Simulation summary

Compound & Case & Method & Remark & Electric quadrupole coupling constant C_Q of the O-17 nucleus [MHz] \\
\hline
low-density amorphous structure of InGaZnO$_4$ at 5.53 grams per cubic centimetre & O atom (bonded to 1 In, 2 Ga and 1 Zn; 2.67 Å from the defect) at an O vacancy (charge +2; the missing O was bonded to 2 In and 2 Ga; nearest metals In at 2.3 Å, Ga at 2.5 Å, In at 2.6 Å, Ga at 3.0 Å and Ga at 3.3 Å) & HSE06 on r2SCAN geometries & such values missed their lab check; a learned potential made the glass & 2.40 \\